DFT results

According to r2SCAN with half a core hole, an O atom (neighbours Zn at 1.99 Å (which has 4 O), Zn at 2.00 Å (4 O), Ga at 2.06 Å (5 O), In at 2.25 Å (5 O); 2.3 Å from the defect) at an O vacancy (charge +2; the missing O was bonded to 1 In, 1 Ga and 2 Zn; nearest metals Zn at 1.8 Å, Zn at 1.8 Å, Ga at 2.7 Å, In at 3.0 Å and Zn at 3.0 Å) in amorphous InGaZnO4 (cooled at 3 K/ps) (1 eV broadening, energy scale calibrated to ZnO's measured peak) (remark: not checked against measurements; a learned potential made the glass; includes a lasting rearrangement of the glass) has a peak cross-section of the O K-edge absorption (1st of 4 peaks) of 1.20 Mb, a peak cross-section of the O K-edge absorption (2nd of 4 peaks) of 1.12 Mb, a peak cross-section of the O K-edge absorption (3rd of 4 peaks) of 0.64 Mb and a peak cross-section of the O K-edge absorption (4th of 4 peaks) of 0.49 Mb.
According to r2SCAN with a full core hole, an O atom (of a hydroxyl; neighbours Zn at 2.10 Å (which has 4 O), In at 2.28 Å (5 O), In at 2.36 Å (6 O); H at 0.998 Å; 1.0 Å from the defect) at interstitial H (charge +1; as a hydroxyl; nearest metals Zn at 2.5 Å, In at 2.6 Å, In at 2.7 Å, In at 3.1 Å and Ga at 3.2 Å) in amorphous multicomponent oxide with In, Ga and Zn cations in a mole ratio of 5:1:6 (broadened by 1 eV, energy scale aligned to the experimental peak of ZnO) (remark: not checked against measurements; a learned potential made the glass) has a peak cross-section of the O K-edge absorption (1st of 2 peaks) of 0.78 Mb and a peak cross-section of the O K-edge absorption (2nd of 2 peaks) of 1.27 Mb.
At the LAK with a full core hole on r2SCAN geometries level, an O atom (neighbours Ga at 1.88 Å (which has 3 O), In at 2.12 Å (6 O), In at 2.17 Å (6 O); 3.1 Å from the defect) at an O vacancy (charge 0; the missing O was bonded to 1 In and 2 Ga; nearest metals Ga at 1.5 Å, Ga at 1.6 Å, In at 2.3 Å, In at 3.5 Å and Ga at 3.6 Å) in amorphous indium gallium oxide with an atomic In:Ga ratio of 1:1 (broadened by 1 eV, energy scale aligned to the experimental peak of ZnO) (remark: not checked against measurements; a learned potential made the glass; includes a lasting rearrangement of the glass) shows a peak cross-section of the O K-edge absorption (1st of 2 peaks) of 0.99 Mb and a peak cross-section of the O K-edge absorption (2nd of 2 peaks) of 0.62 Mb.
According to r2SCAN with half a core hole, an O atom (neighbours Zn at 1.91 Å (which has 4 O), Zn at 1.93 Å (3 O), In at 2.19 Å (5 O), In at 2.41 Å (6 O); 3.43 Å from the defect) at an O vacancy (charge +2; the missing O was bonded to 2 In and 1 Zn; nearest metals In at 2.0 Å, In at 2.1 Å, Zn at 2.8 Å, Zn at 3.3 Å and Zn at 3.5 Å) in amorphous In-Zn oxide (In:Zn = 1:1) (1 eV broadening, energy scale calibrated to ZnO's measured peak) (remark: not checked against measurements; a learned potential made the glass) has a peak cross-section of the O K-edge absorption (1st of 3 peaks) of 1.20 Mb, a peak cross-section of the O K-edge absorption (2nd of 3 peaks) of 0.77 Mb and a peak cross-section of the O K-edge absorption (3rd of 3 peaks) of 0.81 Mb.
According to r2SCAN with a full core hole, an O atom (neighbours In at 2.04 Å (which has 5 O), In at 2.12 Å (6 O), In at 2.13 Å (5 O); 2.6 Å from the defect) at an O vacancy (charge +2; the missing O was bonded to 4 In; nearest metals In at 2.3 Å, In at 2.5 Å, In at 2.5 Å, In at 2.6 Å and In at 3.1 Å) in amorphous In2O3 (1 eV broadening, energy scale calibrated to ZnO's measured peak) (remark: not checked against measurements; a learned potential made the glass) has a peak cross-section of the O K-edge absorption (1st of 3 peaks) of 1.05 Mb, a peak cross-section of the O K-edge absorption (2nd of 3 peaks) of 0.77 Mb and a peak cross-section of the O K-edge absorption (3rd of 3 peaks) of 0.42 Mb.
According to r2SCAN with a full core hole, an O atom (neighbours Ga at 1.91 Å (which has 4 O), Ga at 1.91 Å (4 O), Ga at 1.99 Å (5 O), Ga at 2.23 Å (5 O)) in Ga₂O₃ (amorphous) (melt-quench model no. 3, without defects, 1 eV smearing, energy calibration from the experimental ZnO peak position) (remark: not checked against measurements; a learned potential made the glass) has a peak cross-section of the O K-edge absorption (1st of 3 peaks) of 1.43 Mb, a peak cross-section of the O K-edge absorption (2nd of 3 peaks) of 1.03 Mb and a peak cross-section of the O K-edge absorption (3rd of 3 peaks) of 0.41 Mb.
According to r2SCAN with a full core hole, the mean spectrum of 8 random O atoms in amorphous indium gallium oxide with an atomic In:Ga ratio of 3:1 (melt-quench model no. 4, without defects, 1 eV smearing, energy calibration from the experimental ZnO peak position) (remark: not checked against measurements; a learned potential made the glass) has a peak cross-section of the O K-edge absorption (1st of 2 peaks) of 0.95 Mb and a peak cross-section of the O K-edge absorption (2nd of 2 peaks) of 0.74 Mb.
At the LAK with a full core hole on r2SCAN geometries level, an O atom (neighbours Ga at 1.84 Å (which has 4 O), Zn at 2.00 Å (4 O), In at 2.20 Å (6 O), In at 2.44 Å (6 O)) in amorphous multicomponent oxide with In, Ga and Zn cations in a mole ratio of 5:1:3 (melt-quench model no. 2, without defects, 1 eV smearing, energy calibration from the experimental ZnO peak position) (remark: not checked against measurements; a learned potential made the glass) shows a peak cross-section of the O K-edge absorption (1st of 3 peaks) of 1.11 Mb, a peak cross-section of the O K-edge absorption (2nd of 3 peaks) of 0.88 Mb and a peak cross-section of the O K-edge absorption (3rd of 3 peaks) of 0.32 Mb.
At the r2SCAN with half a core hole level, an O atom (of a hydroxyl; neighbours Zn at 1.94 Å (which has 4 O), Zn at 2.03 Å (5 O), Zn at 2.07 Å (4 O); H at 1.020 Å; 1.02 Å from the defect) at interstitial H (charge +1; as a hydroxyl; nearest metals Zn at 2.2 Å, Zn at 2.4 Å, Zn at 2.4 Å, Ga at 2.6 Å and Zn at 2.8 Å) in amorphous multicomponent oxide with In, Ga and Zn cations in a mole ratio of 1:3:6 (broadened by 1 eV, energy scale aligned to the experimental peak of ZnO) (remark: not checked against measurements; a learned potential made the glass; includes a lasting rearrangement of the glass) shows a peak cross-section of the O K-edge absorption (1st of 3 peaks) of 1.09 Mb, a peak cross-section of the O K-edge absorption (2nd of 3 peaks) of 1.24 Mb and a peak cross-section of the O K-edge absorption (3rd of 3 peaks) of 1.15 Mb.
According to r2SCAN with a full core hole, an O atom (neighbours Ga at 1.88 Å (which has 4 O), Zn at 1.96 Å (4 O), In at 2.06 Å (6 O)) in amorphous multicomponent oxide with In, Ga and Zn cations in a mole ratio of 2:2:1 (melt-quench model no. 4, without defects, 1 eV smearing, energy calibration from the experimental ZnO peak position) (remark: not checked against measurements; a learned potential made the glass) has a peak cross-section of the O K-edge absorption (1st of 3 peaks) of 0.93 Mb, a peak cross-section of the O K-edge absorption (2nd of 3 peaks) of 0.84 Mb and a peak cross-section of the O K-edge absorption (3rd of 3 peaks) of 0.37 Mb.
At the LAK with a full core hole on r2SCAN geometries level, an O atom (neighbours Ga at 1.82 Å (which has 4 O), Zn at 2.01 Å (5 O), In at 2.10 Å (6 O)) in amorphous In-Ga-Zn oxide (In:Ga:Zn = 1:2:1) (defect-free, quenched sample 3, 1 eV broadening, energy scale calibrated to ZnO's measured peak) (remark: not checked against measurements; a learned potential made the glass) shows a peak cross-section of the O K-edge absorption (1st of 3 peaks) of 0.82 Mb, a peak cross-section of the O K-edge absorption (2nd of 3 peaks) of 0.83 Mb and a peak cross-section of the O K-edge absorption (3rd of 3 peaks) of 0.79 Mb.
According to LAK with a full core hole on r2SCAN geometries, an O atom (neighbours Zn at 2.04 Å (which has 4 O), In at 2.15 Å (5 O), In at 2.18 Å (5 O), In at 2.26 Å (6 O)) in amorphous In-Zn oxide (In:Zn = 1:3) (defect-free, quenched sample 4, 1 eV broadening, energy scale calibrated to ZnO's measured peak) (remark: not checked against measurements; a learned potential made the glass) has a peak cross-section of the O K-edge absorption (1st of 3 peaks) of 1.25 Mb, a peak cross-section of the O K-edge absorption (2nd of 3 peaks) of 0.71 Mb and a peak cross-section of the O K-edge absorption (3rd of 3 peaks) of 0.35 Mb.
At the LAK with a full core hole on r2SCAN geometries level, an O atom (neighbours Zn at 1.96 Å (which has 4 O), In at 2.08 Å (5 O), In at 2.09 Å (6 O); 3.01 Å from the defect) at an O vacancy (charge 0; the missing O was bonded to 1 In and 2 Ga; nearest metals Ga at 1.6 Å, Ga at 1.6 Å, In at 2.7 Å, Ga at 3.2 Å and Zn at 3.3 Å) in amorphous multicomponent oxide with In, Ga and Zn cations in a mole ratio of 2:1:2 (broadened by 1 eV, energy scale aligned to the experimental peak of ZnO) (remark: not checked against measurements; a learned potential made the glass) shows a peak cross-section of the O K-edge absorption (1st of 3 peaks) of 0.76 Mb, a peak cross-section of the O K-edge absorption (2nd of 3 peaks) of 0.75 Mb and a peak cross-section of the O K-edge absorption (3rd of 3 peaks) of 0.91 Mb.
According to r2SCAN with half a core hole, an O atom (neighbours Ga at 1.84 Å (which has 4 O), Zn at 1.96 Å (4 O), In at 2.16 Å (6 O)) in amorphous multicomponent oxide with In, Ga and Zn cations in a mole ratio of 3:1:2 (quenched configuration 1, free of defects, after an energy-lowering rearrangement, broadening width 1 eV, measured ZnO peak used as the energy calibration standard) (remark: not checked against measurements; a learned potential made the glass) has a peak cross-section of the O K-edge absorption (1st of 3 peaks) of 0.68 Mb, a peak cross-section of the O K-edge absorption (2nd of 3 peaks) of 1.19 Mb and a peak cross-section of the O K-edge absorption (3rd of 3 peaks) of 0.44 Mb.
According to LAK with a full core hole on r2SCAN geometries, an O atom (neighbours In at 2.06 Å (which has 4 O), In at 2.20 Å (6 O), In at 2.20 Å (6 O), In at 2.42 Å (5 O); 2.83 Å from the defect) at an O vacancy (charge 0; the missing O was bonded to 2 In and 1 Ga; nearest metals Ga at 1.8 Å, In at 2.1 Å, In at 2.6 Å, In at 3.1 Å and In at 3.2 Å) in amorphous multicomponent oxide with In, Ga and Zn cations in a mole ratio of 10:1:1 (broadened by 1 eV, energy scale aligned to the experimental peak of ZnO) (remark: not checked against measurements; a learned potential made the glass; it may ionize in a larger cell) has a peak cross-section of the O K-edge absorption (1st of 3 peaks) of 1.22 Mb, a peak cross-section of the O K-edge absorption (2nd of 3 peaks) of 0.55 Mb and a peak cross-section of the O K-edge absorption (3rd of 3 peaks) of 0.47 Mb.
According to LAK with a full core hole on r2SCAN geometries, an O atom (neighbours Zn at 2.02 Å (which has 4 O), In at 2.15 Å (5 O), In at 2.15 Å (6 O), In at 2.17 Å (5 O)) in amorphous In-Ga-Zn oxide (In:Ga:Zn = 1:1:2) (defect-free, quenched sample 2, 1 eV broadening, energy scale calibrated to ZnO's measured peak) (remark: not checked against measurements; a learned potential made the glass) has a peak cross-section of the O K-edge absorption (1st of 3 peaks) of 0.85 Mb, a peak cross-section of the O K-edge absorption (2nd of 3 peaks) of 0.82 Mb and a peak cross-section of the O K-edge absorption (3rd of 3 peaks) of 0.80 Mb.